DFT results

PBEsol gives Zn2STe in P-4m2 (remark: without LO-TO splitting) a highest optical phonon frequency at Γ of 264 cm^-1.
r2SCAN gives GeSi3 in I-42d (uniaxial strain ∥ [100]: -3%) an average volume per atom of 20 Å³/atom.
MACE-MPA-0 (machine-learned potential) predicts that Hf2GaN in R3m has an average volume per atom of 16 Å³/atom.
HSE06 gives ZrNbRuN3 in P6_322 a mean density of states in a window of roughly ±0.4 eV centred on EF of 0.422 states/eV per atom.
MACE-MPA-0 (machine-learned potential) predicts that Ti6InGa in P-6m2 (remark: without LO-TO splitting) has a highest optical phonon frequency at Γ of 208 cm^-1.
MS0 predicts that BeZnTe2 in I-42d has a computed lowest direct band-gap energy E_dir of 2.420 eV.
r²SCAN+D3(BJ)-ATM gives A15 V3Si in Pm-3n (-3% uniaxial strain along [110], other dimensions held) a mean density of states in a window of roughly ±0.2 eV centred on EF of 1.302 states/eV per atom, a total energy per atom referenced to zero strain of 8.976 meV atom⁻¹ and a uniaxial stress σ (positive in tension) of -8.579 GPa.
HSE06 predicts that TaWMo2N4 in P-3m1 (at 3 GPa) has a computed Eg of 0.0 eV.
PBEsol gives Pb2Cd2S3Te in Cm (+1.6% uniaxial strain along [010], other dimensions held) a total energy per atom referenced to zero strain of 1.805 meV atom⁻¹ and a uniaxial stress σ (positive in tension) of 1.435 GPa.
PBEsol gives Ba2SrIn2P4 in C2/m a directional harmonic mean hole mass ⟨1/mh*⟩⁻¹ of 0.599 m_e, an isotropic shear modulus μ (Hill approximation) of 24.53 GPa, a Hill-averaged Young's modulus of 62.19 GPa, a highest zone-center phonon frequency of the computed cell of 303.4 cm^-1, a Poisson's ratio (Hill) of 0.268 and a speed of sound (longitudinal, polycrystalline) of 3.987 km/s.
r2SCAN gives In2GeS in I-42d a highest zone-center phonon frequency of the computed cell of 245.3 cm^-1.
PBEsol predicts that MgHfCoGa in F-43m has a bulk modulus B0 of 122 GPa.
r²SCAN0 gives AgZn3InO5 in P1 a computed Eg of 2.4 eV.
r2SCAN predicts that HfAu in P4/nmm has an average volume per atom of 19 Å³/atom.
PBEsol+DMFT gives Ta2VN3 in Amm2 a maximum PM-phase persistent d-shell moment of 0.000 Bohr magnetons, a largest instantaneous d-shell magnetic moment of 1.672 Bohr magnetons and a mass enhancement m*/m of 1.157.
HSE06 gives MgScB4 in Pmmm (1/1 superlattice) a computed Eg of 0.0 eV.
r²SCAN+SOC predicts that Na2Rh in Fm-3m (under 4 GPa pressure) has a mean density of states in a window of roughly ±0.2 eV centred on EF of 1.169 states/eV per atom, a largest local spin magnetic moment μ_spin of 0.082 Bohr magnetons and a largest magnitude of the atomic orbital moment μL of 0.038 Bohr magnetons.
PBEsol predicts that SrB2PtO6 in R-3 (under 8 GPa pressure) has a softest optical mode frequency at q = 0 (negative if unstable) of 127.6 cm^-1, an average electronic part of the relative permittivity of 4.465, a zero-frequency electronic refractive index (directional average) of 2.113 and an extraordinary minus ordinary refractive index of -0.392.
PBEsol+SOC predicts that FeNi5 in P2/m has a mean density of states in a window of roughly ±0.4 eV centred on EF of 1.061 states/eV per atom, a largest local spin magnetic moment μ_spin of 2.808 Bohr magnetons and a largest magnitude of the atomic orbital moment μL of 0.051 Bohr magnetons.
Stillinger-Weber (force field) predicts that HgZn3SeTe3 in R3m has a softest optical mode frequency at q = 0 (negative if unstable) of 35.65 cm^-1.
vdW-DF-cx gives TiSi2C3 in P3m1 a directional harmonic mean hole mass ⟨1/mh*⟩⁻¹ of 0.820 m_e.
PBEsol gives Ba2Pt3 in P-3m1 an elastic modulus C33 of 25.55 GPa, an elastic modulus C44 of 1.89 GPa, a highest zone-center phonon frequency of the computed cell of 169.3 cm^-1 and a Poisson's ratio (Hill) of 0.295.
HSE06 gives Mg5S4Se in R3m a softest optical mode frequency at q = 0 (negative if unstable) of 45.12 cm^-1.
PBEsol predicts that AgCuGa2O4 in P-6m2 (remark: without LO-TO splitting) has a highest optical phonon frequency at Γ of 724 cm^-1.